Calculated properties

We ran DFT-r2SCAN on SrLa<sub>4</sub>Pt<sub>4</sub> in I4/m and found that its lightness (L*) is 77, its color coordinate a* is 3, its CIELAB b* is 37 and its colour coordinate C* (CIELAB) is 37.
We ran r2SCAN+rVV10 on Rb<sub>2</sub>HgU<sub>3</sub>S<sub>8</sub> in Cm and found that its DOS(E<sub>F</sub>) (with SOC) is 0.22 per eV per atom.
When CuCrTiS<sub>4</sub> in P2/m is calculated with DFT-r2SCAN, the electronic DOS at the Fermi energy is 0.019 per eV per atom.
We ran DFT-r2SCAN on TmAgGe in P-62m and found that its mean atomic volume is 19.9 A^3/atom.